{"compound": "ZrSi₂ contact to InAlAs₂ (001)", "method": "r2SCAN", "areal energy density of the interface [J m-2]": -0.05}
{"compound": "rhombohedral double perovskite Ba₂BiSbO₆ (11-20) covered by face-centered cubic Ag (100)", "method": "r2SCAN+rVV10", "remark": "this method failed a lab check: work of separation", "work of separation [J m-2]": 0.84}
{"compound": "F-43m GaP(110) on Fm-3m GeTe(100)", "method": "r2SCAN+rVV10 with HSE06 band edges", "valence band step from GeTe to GaP [eV]": -1.16, "conduction band step from GeTe to GaP [eV]": 0.77}
{"compound": "a-Hf₀.₉Ga₀.₁O₁.₄₂N₀.₃₅–GaP interface", "method": "r2SCAN", "remark": "a learned potential made the glass; this method failed its lab check", "volumetric mass density of the gate dielectric [g cm⁻³]": 9.037, "optical dielectric constant of the insulator": 4.696}
{"compound": "junction between Zn₀.₈₇₅Mg₀.₁₂₅Se₀.₉₃₇₅Te₀.₀₆₂₅ and AlP₀.₈₁₂₅Sb₀.₁₈₇₅, (110) orientation, at the in-plane lattice constant of GaAs", "method": "HSE06 with spin–orbit coupling", "valence band step from AlP₀.₈₁₂₅Sb₀.₁₈₇₅ to Zn₀.₈₇₅Mg₀.₁₂₅Se₀.₉₃₇₅Te₀.₀₆₂₅ [eV]": -0.587, "calculated band gap of Zn₀.₈₇₅Mg₀.₁₂₅Se₀.₉₃₇₅Te₀.₀₆₂₅ [eV]": 2.267, "calculated band gap of AlP₀.₈₁₂₅Sb₀.₁₈₇₅ [eV]": 1.595}
{"compound": "Fm-3m MgSe(100) on P-4m2 Ga2AsP(001) [zincblende (100)]", "method": "r2SCAN+rVV10", "work of separation [J m-2]": 1.00, "minimum interfacial distance [Å]": 2.64, "dipole potential step across the interface [eV]": -0.76}
{"compound": "Pb (110)/single-layer ZrSe₂ contact", "method": "r2SCAN+rVV10", "unrelaxed work of separation W_sep [J m-2]": 0.520, "interlayer distance [Å]": 2.846, "WF of the contact [eV]": 3.781, "E_vac(with sheet) − E_vac(without sheet) [eV]": 1.281}
{"compound": "NbRh contact to 4H-SiC (000-1)", "method": "r2SCAN", "areal energy density of the interface [J m-2]": 1.03}
{"compound": "tetragonal Si₃Ge (112) [diamond structure (110)] on a cubic CuCl (110) substrate", "method": "r2SCAN+rVV10 with dielectric-dependent hybrid r2SCAN band edges", "remark": "this method missed its lab check", "valence band step from CuCl to Si₃Ge [eV]": 1.23, "conduction band step from CuCl to Si₃Ge [eV]": -1.01}
{"compound": "CuS₂ contact to Ge (110)", "method": "r2SCAN", "areal energy density of the interface [J m-2]": 0.20}
{"compound": "junction between In₀.₄₃₇₅Ga₀.₅₆₂₅P and GaAs₀.₆₈₇₅P₀.₃₁₂₅, (001) orientation, at the in-plane lattice constant of GaAs", "method": "HSE06 with spin–orbit coupling", "conduction band step from In₀.₄₃₇₅Ga₀.₅₆₂₅P to GaAs₀.₆₈₇₅P₀.₃₁₂₅ [eV]": -0.029, "valence band step from GaAs₀.₆₈₇₅P₀.₃₁₂₅ to In₀.₄₃₇₅Ga₀.₅₆₂₅P [eV]": -0.376, "calculated band gap of In₀.₄₃₇₅Ga₀.₅₆₂₅P [eV]": 1.955, "calculated band gap of GaAs₀.₆₈₇₅P₀.₃₁₂₅ [eV]": 1.550}
{"compound": "monoclinic GdNbO₄ (110) covered by monoclinic Nb₂Se (100)", "method": "r2SCAN+rVV10", "remark": "this method failed a lab check: work of separation", "work of separation [J m-2]": 1.11}
{"compound": "tetragonal BaTiO₃ (110) covered by cubic RhSi (110)", "method": "r2SCAN+rVV10", "remark": "this method failed a lab check: work of separation", "work of separation [J m-2]": 1.22}
{"compound": "P4/nmm SmSF(001) on R-3m Th3N4(0001)", "method": "r2SCAN+rVV10", "work of separation [J m-2]": 1.10, "minimum interfacial distance [Å]": 2.18, "dipole potential step across the interface [eV]": 0.65}
{"compound": "interfacial aluminum impurity on silicon lattice sites, ScSi(010) on Si(001)", "system": "1.69·10¹⁴ at./cm²", "method": "r2SCAN", "remark": "a nearly equal site gives another shift; the Fermi level reaches a band edge; a lone dopant may differ; an idealized interface; this method failed its lab check", "n-type SBH modulation by the interfacial dopant, relative to the undoped contact [eV]": 0.06}
{"compound": "cubic TmMg (100)/cubic SiGe (110) interface", "method": "r2SCAN+rVV10 with HSE06 band edges", "remark": "this method failed a lab check: a barrier's change between two metals on one substrate; 4f levels left out", "φBn [eV]": 0.52, "φBp [eV]": 0.48}
{"compound": "hexagonal Dy (0001) covered by hexagonal LaZn₅ (0001)", "method": "r2SCAN+rVV10", "work of separation [J m-2]": 2.86, "minimum interfacial distance [Å]": 2.85, "Φ(LaZn₅) − Φ(Dy) [eV]": 1.33}
{"compound": "I-42d CdGeAs2(110) on P-4m2 AlInP2(112) [zincblende (110)]", "method": "r2SCAN+rVV10 with dielectric-dependent hybrid r2SCAN band edges", "remark": "not checked against measurements", "valence band step from AlInP₂ to CdGeAs₂ [eV]": 0.74, "conduction band step from AlInP₂ to CdGeAs₂ [eV]": -1.18}
{"compound": "hexagonal CaAgAs (10-10) covered by orthorhombic Y₃Ge₄ (001)", "method": "r2SCAN+rVV10", "remark": "this method failed a lab check: work of separation", "work of separation [J m-2]": 1.88}
{"compound": "SrMoO₄ (112)/Cu (111) interface", "method": "r2SCAN+rVV10 with HSE06 band edges", "φBn [eV]": 1.12}
{"compound": "Ta(110) on YF3(001) (β-YF3 structure)", "method": "r2SCAN+rVV10", "remark": "this method failed a lab check: a work of adhesion's change between two substrates", "work of separation [J m-2]": 1.12, "adhesion work (no more than twice the surface energy of the metal) [J m-2]": 1.12, "wetting angle [°]": 128}
{"compound": "La contact to SiGe (110)", "method": "r2SCAN", "areal energy density of the interface [J m-2]": -2.75}
{"compound": "amorphous Al0.6Mg0.4O0.95N0.24 on GaN", "method": "r2SCAN with hybrid band edges", "remark": "a learned potential made the glass; this method failed a lab check: barrier for electrons", "conduction band step from GaN to Al₀.₆Mg₀.₄O₀.₉₅N₀.₂₄ [eV]": 1.636}
{"compound": "orthorhombic GeAsSe (001) on a cubic CsF (110) substrate", "method": "r2SCAN+rVV10 with HSE06 band edges", "valence band step from CsF to GeAsSe [eV]": 1.06, "conduction band step from CsF to GeAsSe [eV]": -4.01}
{"compound": "interfacial P_Si in the abrupt model of SiO₂ on Si(110)", "system": "1.59·10¹⁴ at./cm²", "method": "r2SCAN", "remark": "a nearly equal site gives another shift; energies inside the oxide are probably several eV too high; an idealized interface; this method failed its lab check", "relative energy when substituting for Si in the bulk-like region of Si (main interface site = 0) [eV]": 0.00, "energy change on moving the impurity from the main interface site to a lattice site in the fifth silicon atomic layer [eV]": 0.03, "energy at the substitutional site in the third Si atomic layer relative to the main interface site [eV]": 0.08, "energy change on moving the impurity from the main interface site to a substitutional site in the second atomic layer of Si [eV]": 0.00, "total energy with the impurity replacing Si in the first atomic layer of Si minus that with it at the main interface site [eV]": 0.81, "ΔE (substituting for Si in bulk SiO₂, relative to the main interface site) [eV]": 4.63}
{"compound": "BiOCl (001)/Rh (001) interface", "method": "r2SCAN+rVV10 with HSE06 band edges", "φBn [eV]": 0.13}
{"compound": "tetragonal AlGaAs₂ (100) [zincblende (110)] covered by orthorhombic MoO₃ (100)", "method": "r2SCAN+rVV10", "work of separation [J m-2]": 0.82, "minimum interfacial distance [Å]": 1.79, "dipole potential step across the interface [eV]": 1.17}
{"compound": "TiAl contact to GaP (110)", "method": "r2SCAN with HSE06 band edges", "remark": "this method failed a lab check: a barrier's change between two contacts on one III–V crystal; this method failed a lab check: a barrier's change between two nitrides or other such compounds on Si or Ge", "φBn [eV]": 0.88, "φBp [eV]": 1.35}
{"compound": "orthorhombic Bi₂TeO₅ (100) covered by body-centered cubic K (100)", "method": "r2SCAN+rVV10", "minimum interfacial distance [Å]": 2.63, "dipole potential step across the interface [eV]": -0.65}
{"compound": "monolayer PtSe2 on Mg(0001)", "method": "r2SCAN+rVV10 with HSE06 band edges", "remark": "the sheet didn't stay whole; this method failed a lab check: a barrier's change between two contacts, against spectra", "φBn [eV]": 1.324, "φBp [eV]": 0.418}
{"compound": "Sn₄As₃ contact to ZnO (000-1)", "method": "r2SCAN with HSE06 band edges", "remark": "this method failed its lab check", "φBn [eV]": 0.21, "φBp [eV]": 2.29}
{"compound": "tetragonal MgF₂ (110) on an orthorhombic BaAu₂P₄ (011) substrate", "method": "r2SCAN+rVV10 with HSE06 band edges", "valence band step from BaAu₂P₄ to MgF₂ [eV]": -6.29, "conduction band step from BaAu₂P₄ to MgF₂ [eV]": 2.57}